Simulation summary

- Fe4Ni5Pt (C2/m): r2SCAN dNN(Fe–Ni) 2.44 Å, nearest-neighbour spacing d(Ni–Ni) 2.50 Å, dNN(Ni–Pt) 2.55 Å